Simulation summary

Compound; Case; Functional; Remark; Result
(0001) surface of β-Si3N4 with 6.0 NH2 nm⁻² and 6.0 NH nm⁻²; "etch step (*N)2SiF2 + NH3(g) → (*N)SiF2(NH2) + *NH (NH3 breaking the Si-N back bond; once the site has reacted with 1 HF; the site also has a dative bond to *NH2), 1.50 nm² cell"; HSE06-D3(BJ)//r2SCAN+rVV10; r2SCAN+rVV10 missed its lab check on barriers; "activation barrier (from the adsorbed state) 1.48 eV; transition-state energy (relative to the separated reactants) 1.06 eV"
otherwise H-passivated Ge(001)-2×1 surface; "reaction Si2H6(g) → Si2H5* + H* (dissociative adsorption; Si2H5 goes to the Ge atom and H to the Sn atom) at the two atoms of one dimer (bare Ge and bare Sn), 2.56 nm² cell"; RPBE//r2SCAN+rVV10; not checked against measurements; "adsorption energy before reaction (negative if bound) 0.23 eV; reaction energy (from the separated reactants to the product) -0.49 eV"